PBEsol run on orthorhombic niobium cobalt silicide (Nb₂CoSi₂) in Immm finished: enthalpy of formation = -0.77 eV per atom
PET-OMat-S (machine-learned potential) run on orthorhombic iridium gallium sulfide (IrGaS) in Pmn2₁ finished: bulk modulus = 130 GPa
r²SCAN+D3(BJ)-ATM run on monoclinic YScGe₂O₇ in C2 finished: theoretical lowest direct band-gap energy E_dir = 4.835 eV
LDA (VWN) run on hexagonal titanium germanide (Ti₂Ge) in P6̄2m finished: N(E) within ~0.2 eV of EF = 0.634 states/eV per atom
SevenNet-0+D3(BJ) (machine-learned potential) run on wurtzite-derived Zn₂PN₃, (010) biaxial strain, ε = -2% finished: average volume per atom = 10.3 Å^3/atom
HSEsol run on rock-salt ZrC in Fm-3m, +1% uniaxial strain along [111] (remark: without LO-TO splitting) finished: highest optical phonon frequency at Γ = 428 cm-1; vs lab value: unstrained ZrC (Fm-3m): zone-centre TO phonon = 13 THz (zone-centre optical mode, TO and LO not distinguished)
vdW-DF-cx run on tetragonal LaScCu₂O₂Te₂ in P4mm, fixed LaYCu₂O₂Te₂ cell finished: theoretical Eg = 0.20 eV
r2SCAN run on ε-Ag₃Sn, (001) biaxial strain, ε = -1% finished: N(E) within ~0.2 eV of EF = 0.263 states/eV per atom, strain-induced change in total energy = 1.303 meV/atom, mean in-plane normal stress in the tension-positive convention = -1.150 GPa
PBEsol run on trigonal barium aluminum silicide (BaAl₂Si₂) in P3̄m1 (remark: doubtful) finished: phonon-limited in-plane resistivity ρab at 300 K = 47.66 μΩ·cm, phonon-limited resistivity along the c axis at 300 K = 139.2 μΩ·cm, EPC constant λ = 0.258, electron mean free path at 300 K = 9.119 nm
AM05 run on tetragonal hafnium zirconium vanadium germanide (HfZr₃V₄Ge₄) in I4mm (remark: doubtful: it includes the strain energy of another functional's geometry) finished: excess enthalpy over a mechanical mixture of P4/nmm HfVGe and P4/nmm ZrVGe = 0.549 meV/atom
WC run on Cr3Si-type V₃As finished: average volume per atom = 12.9 Å^3/atom
PBEsol run on orthorhombic cesium lead bromide, +1.6% strain along [010], no Poisson relaxation finished: theoretical Eg = 2.69 eV
rVV10 run on monoclinic NbOCl₂Br in C2/m (remark: doubtful) finished: hole effective mass (harmonic mean over directions) = 3.722 m0
PBEsol run on tetragonal intermetallic Ti₄IrAu in P4/mmm finished: bulk modulus = 168 GPa
PBEsol run on tetragonal intermetallic MoRh₃Al₂ in P4/mmm finished: average volume per atom = 13.5 Å^3/atom
DD-r²SCANH run on LiNbO3-type magnesium titanate, +2% strain along [112̄0], no Poisson relaxation finished: theoretical lowest direct band-gap energy E_dir = 6.003 eV; vs lab value: unstrained MgTiO3 (geikielite, R-3): band gap = 3.7 eV